Simulation summary

With rSCAN, we obtain for Co1 Rh1 (P3m1, trigonal) (remark: doubtful: it includes the strain energy of another functional's geometry) an E_f of 0.06 eV per atom.